DFT results

Crystal & Symmetry & System & Method & Remark & Result \\
\hline
α-cristobalite SiO2(101) with 4.9 single silanols per nm² & - & N atom (in C6H19N3Sb; bonded to H, 2 C and Sb) of reacted Sb(NMe2)3 (turned into C6H19N3Sb (with H from the slab, on O)), coverage 0.61 per nm² & r²SCAN ΔSCF on r²SCAN+rVV10 geometries & not checked against measurements; other products may be lower & initial-state part of the N 1s shift (relative to N bonded to 2 C and Sb in gaseous Sb(NMe2)3) 2.81 eV \\
a-HfO$_{2}$ with an OH site density of 6.7 sites/nm² & - & reaction O-H* + HfCp2Me2 → O-Hf(C5H5)Me2* + CpH (HfCp2Me2 = bis(cyclopentadienyl)dimethylhafnium) at a full inhibitor layer of bis(dimethylamino)dimethylsilane (bound by SiMe2(NMe2)2 + H* → SiC4H12N* + C2H7N; 1.7 per nm²), less one molecule per cell,, A = 1.19 nm² per cell & r²SCAN+rVV10 & not checked against measurements; from a constrained structure, not a true saddle; one patch of a glass that a learned potential made & apparent barrier (transition state vs. separated reactants) 0.72 eV; energy barrier with respect to the adsorbed state 1.90 eV; ΔE$_{TS}$, inhibited minus uninhibited surface, each at its best site 0.75 eV \\
reaction SiH3CH3* → SiH2CH3* + H* on Si-terminated ZrSi2(021) (axes c < a < b) & - & - & optB88-vdW//rev-vdW-DF2 & the same calculation in rev-vdW-DF2 missed its lab check; DFT didn't follow the whole path & energy barrier for the surface reaction from the adsorbed initial state 0.27 eV; transition-state energy referenced to the vapour-phase reactant -0.23 eV \\
non-crystalline In-Ga oxide of metal composition In:Ga = 1:1 & - & O atom (of a hydroxyl; neighbours Ga at 1.94 Å (which has 5 O), In at 2.18 Å (6 O), In at 2.54 Å (6 O); H at 1.022 Å; 1.02 Å from the defect) at interstitial H (charge +1; as a hydroxyl; nearest metals Ga at 2.4 Å, Ga at 2.5 Å, In at 2.5 Å, In at 2.6 Å and Ga at 3.1 Å) & r²SCAN ΔSCF & a learned potential made the glass; without the cell's charged background, about 0.2 eV higher per unit of positive charge & core-electron binding energy shift ΔCEBE of O 1s from the O mean in the defect-free film 1.17 eV \\
glassy InGaZnO$_{4}$ & - & O atom (bonded to 2 In, 1 Ga and 1 Zn; 2.40 Å from the defect) at an O vacancy (charge +2; the missing O was bonded to 2 In, 1 Ga and 1 Zn; nearest metals Ga at 2.2 Å, Zn at 2.4 Å, In at 2.4 Å, In at 3.0 Å and Zn at 3.4 Å) & LAK on r²SCAN geometries & such values missed their lab check; a learned potential made the glass & NQCC C_Q for ¹⁷O 4.21 MHz \\
Be/Sn co-substituted wurtzite AlN with cation-site fractions of 25% Be and 25% Sn & - & fully relaxed, single Al$_{24}$Be$_{12}$Sn$_{12}$N$_{48}$ SQS & r2SCAN meta-GGA & not checked against measurements & lattice constant a 3.149 Å; c-axis lattice parameter 5.037 Å \\
bare ruthenium(0001) & - & reaction [C4H9S]* + Ru(PhEt)(Et-chd) → [C4H9S]Ru(PhEt)* + Et-chd (Ru(PhEt)(Et-chd) = (1-ethyl-1,4-cyclohexadiene)(ethylbenzene)ruthenium) at a full inhibitor layer of butanethiol (bound by BuSH → C4H9S* + ½ H2; 5.7 per nm²), less one molecule per cell,, A = 1.57 nm² per cell & r²SCAN+rVV10 & not checked against measurements; a structure isn't fully relaxed; from a constrained structure, not a true saddle; its electronic state is in doubt & apparent barrier (transition state vs. separated reactants) 4.40 eV; energy barrier with respect to the adsorbed state 5.20 eV \\
transition state for the gas-phase protolysis reaction MoO$_{2}$Cl$_{2}$ + CH$_{3}$OH → MoO$_{2}$(CH$_{3}$O)Cl + HCl & - & on the singlet potential energy surface & ωB97X-D3(BJ) & - & d(Mo–Cl) of the breaking bond 2.76 Å; breaking-bond Mo-Cl MBO 0.44; d(H–O) of the breaking bond 1.30 Å; breaking-bond H-O MBO 0.30; length of the forming Mo–O bond 1.98 Å; Mayer bond order of the forming Mo-O bond 0.63 \\
otherwise H-covered Si(001)-2×1 & - & reaction I* + H* → HI(g) (recombinative desorption) at neighbouring atoms of two dimers in one row (Ge-I and Ge-H), 2.36 nm² cell & HSE06-D3(BJ)//r²SCAN+rVV10 & not checked against measurements & reaction energy to the separated products 2.85 eV \\
the aqueous cleavage of the Si-O bond of Si(OH)2F-OSiH3 (a cluster model of SiO2) by NH2O⁻ & - & 3 further explicit waters, etchant at 1 mol/L, associative path & LC-ωPBE-D3(BJ)/SMD//B3LYP-D4 & this method missed its lab check & Gibbs energy of activation at 25 °C taken as the largest increase from the reactants or any preceding minimum 68.4 kJ/mol; lg(k/s⁻¹) per bond from Eyring theory at 25 °C and c(etchant) = 1 mol/L 0.8 \\
Si-N bond breaking by H2O (aqueous, Si3N4 cluster model Si(NH$_{2}$)(OH)$_{2}$-NH$_{2}$) & - & associative reaction in pure water with 3 more waters included explicitly & LC-ωPBE-D3(BJ)/SMD//B3LYP-D4 & this method missed its lab check; ωB97M-V's Si-N barriers are far below those from measured etch rates & Gibbs energy of activation at 25 °C taken as the largest increase from the reactants or any preceding minimum 54.9 kJ/mol; log10 of the per-bond transition state theory rate in s⁻¹ at 25 °C in pure H2O 3.2 \\
gas-phase dissociative ionization e⁻ + SnHEt2 → SnEt2⁺ + H + 2 e⁻ & - & - & PBE0-D3(BJ)//ωB97X-D3(BJ) & not checked against measurements & thermochemical threshold E$_{th}$(0 K) 9.22 eV \\
SiCl adsorbed on Ni/Si-terminated NiSi(111) & - & - & rev-vdW-DF2 & - & shortest Si(adsorbate)–Si(surface) bond length 2.37 Å; shortest Si-Ni distance (adsorbate Si, surface Ni) 2.52 Å; internal Si-Cl bond length of the adsorbate 2.10 Å \\
gaseous benzaldehyde & - & C atom (bonded to H and 2 C; C-C 1.39 Å), isolated molecule & RPBE ΔSCF on r²SCAN+rVV10 geometries & - & C 1s XPS binding energy on the vacuum scale with single-line experimental calibration 290.64 eV; C 1s binding energy shift relative to C bonded to 4 H in gas-phase CH$_{4}$ -0.20 eV \\
4H-SiC & P6$_{3}$mc & O interstitial defect complexed with a N interstitial defect, 4H polytype, charge +2, spin 1/2, about Cs symmetry, nucleus: O with 1 C at 1.43 Å and 2 Si at 1.71 to 1.74 Å, part of the defect, 2.11 Å from the atom with the most spin & HSE06 hybrid DFT & - & smallest-magnitude principal value of the ¹⁷O hyperfine tensor 1.13 MHz; ¹⁷O A-tensor eigenvalue of intermediate magnitude 1.90 MHz; principal component of A(¹⁷O) with the largest absolute value -4.80 MHz; core correction A$_{1c}$ to the ¹⁷O Fermi-contact hyperfine coupling 1.64 MHz \\
adsorbed TiBr$_{4}$ on bare Rh(111) & - & molecularly adsorbed at 1.01 per nm² & vdW-DF2 & the same calculation in r2SCAN+rVV10 missed its lab check; partly dissociated, with a bond stretched by over 18% & adsorbate binding energy E$_{b}$ (more negative = stronger binding) -1.88 eV \\
C at the coincidence interface of Mo(110) with bcc Ta(110) & - & most stable site, one solute atom per 0.63 nm², matched at 9:8 surface cells, rotated by 19.5°, Ta strained by 1.1% and 1.1% & r2SCAN meta-GGA & an idealized interface, with no sites tried inside the Ta; an atom of the conductor has entered the other material & r$_{min}$(C–Ta) measured from the solute 2.00 Å; r$_{min}$(C–Mo) measured from the solute 2.31 Å; q$_{Bader}$ of the C solute -1.92 e; Voronoi volume of the C solute 9.8 Å^3 \\
gaseous MoH3 & - & name: molybdenum trihydride & binary-encounter-Bethe (BEB) theory on Hartree-Fock orbitals with an ωB97M-V threshold & not checked against measurements; Hartree-Fock's electronic state may differ from DFT's & Maxwellian-averaged ionization rate coefficient at an electron temperature of 2 eV 2.7e-16 m³/s; Maxwellian-averaged ionization rate coefficient at an electron temperature of 3 eV 2.1e-15 m³/s; Maxwellian-averaged ionization rate coefficient at an electron temperature of 5 eV 1.2e-14 m³/s; Maxwellian-averaged ionization rate coefficient at an electron temperature of 10 eV 5.7e-14 m³/s \\
AlN & P6$_{3}$mc & ordered alloy with yttrium at a site fraction x = 1/8 on the aluminum sublattice, wurtzite-type, uncharged Al$_{7}$YN$_{8}$ cell in space group P3m1, [0001] tensile loading with all other stresses relaxed to zero & r2SCAN meta-GGA & - & lateral strain in the [2$\bar{1}$$\bar{1}$0] direction at 1% elongation -0.2 %; lateral strain in the [2$\bar{1}$$\bar{1}$0] direction at 2.5% elongation -0.6 %; lateral strain in the [2$\bar{1}$$\bar{1}$0] direction at 5% elongation -1.0 %; lateral strain in the [2$\bar{1}$$\bar{1}$0] direction at 7.5% elongation -1.5 %; lateral strain in the [2$\bar{1}$$\bar{1}$0] direction at 10% elongation -1.8 %; lateral strain in the [2$\bar{1}$$\bar{1}$0] direction at 12.5% elongation -2.1 % \\
reaction Mo(N(CH3)2)4* → Mo(CH3NCH2)(N(CH3)2)3* + H* on Mo(110) & - & - & rev-vdW-DF2 & this method puts whole depositions too far uphill & reaction energy relative to isolated adsorbed species, without coadsorbate interactions -1.20 eV \\
bare tungsten(110) & - & reaction [S]* + AlMe2(OiPr) → Me* + [S]AlMe(OiPr)* (AlMe2(OiPr) = isopropoxodimethylaluminium) at a full inhibitor layer of butanethiol (bound by BuSH → C4H9* + S* + ½ H2; 2.7 per nm²), A = 1.48 nm² per cell & rev-vdW-DF2//r²SCAN+rVV10 & not checked against measurements; the separated products may be too high & reaction energy between isolated reactants and isolated products 4.05 eV \\
W in place of one Al atom in the top plane of the Al-terminated RuAl(100) surface & - & - & RPBE on rescaled rev-vdW-DF2 geometries & the same calculation in rev-vdW-DF2 missed its lab check on pure metals & W-for-Al substitution energy vs. solid tungsten and aluminum 2.28 eV; energy change on moving the impurity to this site from an equivalent site 5.8 Å below the surface 1.99 eV \\
bare C54-phase TiSi$_{2}$(001) & - & N atom (bonded to H and 2 Si) of intact adsorbed SiMe3(NHSiMe3), coverage 0.64 × 10¹⁴ cm⁻² & r²SCAN ΔSCF on r²SCAN+rVV10 geometries & its lab check passed, but had no case like this; the thin slab distorts; the surface is metastable, as it has a lower form; a bond of the surface opens; the hole is probably overscreened in this small cell & N 1s XPS peak position on a Fermi-referenced binding-energy scale calibrated with one measured line 398.80 eV \\
HCOOH adsorbed on fluorinated α-Al2O3(0001), with 15.3 bridging F per nm² & - & coverage 0.73 per nm², intact & r²SCAN+rVV10 & - & net atoms-in-molecules (Bader) charge on the adsorbate 0.01 e; shift in the local vacuum level above the surface upon adsorption -0.07 eV \\
bare copper(111) & - & reaction HfCl4 → HfCl3* + Cl* at a full inhibitor layer of diethyl sulfide (bound by Et2S → C4H9S* + ½ H2; 2.7 per nm²), supercell area 1.48 nm², p$_{gas}$ = 10 Pa & transition-state theory on r²SCAN+rVV10 & not checked against measurements; a higher saddle may lie on the way; the inhibitors move aside, over an unknown barrier; the product can fall back, so it assumes a further step that takes 1 s; with estimated vibrations & log10 of the net rate per site in s⁻¹ at 150 °C, ignoring competing reactions -1.6; log10 of the net rate per site in s⁻¹ at 250 °C, ignoring competing reactions -3.4; log10 of the net rate per site in s⁻¹ at 350 °C, ignoring competing reactions -4.8 \\
N$_{2}$ interstitial in amorphous In-Zn oxide with a cation ratio of In:Zn = 1:3 & - & charge 0, as an N2 molecule, with N bonded to no metal, and N bonded to Zn at 2.26 Å & r2SCAN meta-GGA & a learned potential made the glass & length of the N-N bond 1.101 Å; harmonic frequency of the defect's highest localized mode with the host clamped 2292 cm⁻¹; mean q$_{Bader}$ of that N -0.07 e \\
amorphous mixed oxide of indium, gallium and zinc in the atomic proportions 2:1:3 & - & Zn atom (neighbours O at 1.85, 1.95 and 2.01 Å; nearest metal Zn at 3.03 Å; 3.72 Å from the defect) at an O vacancy holding one H (charge 0; as H on metal; the missing O was bonded to 3 In and 1 Zn; nearest metals In at 2.0 Å, In at 2.1 Å, Zn at 2.4 Å, Zn at 3.2 Å and Zn at 3.2 Å) & LAK on r²SCAN geometries & not checked against measurements; a learned potential made the glass; it may ionize in a larger cell; the isotropic part lacks core polarization; this form is never the stable one in HSE06 & ⁶⁷Zn isotropic hf coupling 133 MHz; principal ⁶⁷Zn HFCC (smallest in magnitude) 123 MHz; ⁶⁷Zn hyperfine principal value (intermediate in magnitude) 127 MHz; ⁶⁷Zn HFC tensor principal value of greatest magnitude 148 MHz \\
In-terminated InP(001) capped with HfO$_{2}$ & - & Hf atom (bonded to 8 O at 2.03 to 2.78 Å; 3.4 Å into the amorphous HfO2 from the interface) in a stack & PBEsol ΔSCF on HSE06 geometries & atoms' shifts narrowly missed their lab check; one small model of the interface; the frozen core made Hf's shifts 21% too large in test molecules & Hf 4f core-level shift with respect to the mean binding energy in the a-HfO$_{2}$ interior -0.05 eV; Hf 4f binding-energy shift in the initial-state approximation, referenced to the mean line inside the amorphous HfO$_{2}$ layer 0.00 eV; final-state term of ΔE$_{B}$(Hf 4f) relative to the mean line inside the a-HfO$_{2}$ -0.05 eV \\
otherwise clean Si$_{0.75}$Ge$_{0.25}$(001)-(2×1) strained to the Si lattice constant (−1.0%) & - & reaction H* + H* → H2(g) (recombinative desorption) at neighbouring atoms of two dimers in one row (Ge-H and Ge-H), A = 2.36 nm² per surface cell & r²SCAN+rVV10 & one random arrangement of the alloy & zero-point vibrational energy correction to the barrier height -0.11 eV; ΔZPE of reaction (to separated products) -0.14 eV \\
Mg/Sn co-substituted wurtzite AlN with cation-site fractions of 12.5% Mg and 12.5% Sn & - & fully relaxed, single Al$_{36}$Mg$_{6}$Sn$_{6}$N$_{48}$ SQS & DFT (PBEsol) & - & κ$_{⊥}$ (static, perpendicular to c, fixed strain) 9.08; ε$_{∥}$(0) for E ∥ c at fixed strain 10.93 \\
alpha-Si$_{3}$N$_{4}$ & - & Ce on the Si site, 6c Wyckoff site, 4 N neighbors, mean distance 1.74 Å & DD-RSH-CAM & - & minimum Ce–N interatomic distance in charge state +2 2.04 Å; distance of the Ce atom from the lattice site, charge +2 0.46 Å; minimum Ce–N interatomic distance in charge state 0 2.07 Å; distance of the Ce atom from the lattice site, charge 0 0.20 Å; minimum Ce–N interatomic distance in charge state -1 2.29 Å; distance of the Ce atom from the lattice site, charge -1 2.15 Å \\
BN & F$\bar{4}$3m & As on the N site, [defect] = 1×10²⁰ cm⁻³, q = +2, ignoring scattering from mobile carriers & r²SCAN + T-matrix and Boltzmann transport & this method missed its lab check on dopants that give free carriers; the defect's scattering is probably a little low; rough, as its electronic state depends on the k-points; the force constants are rough & relative lowering of the 300 K lattice thermal conductivity 72 %; 1/κ$_{defective}$ − 1/κ$_{pristine}$ at 300 K 3.2 m K/kW \\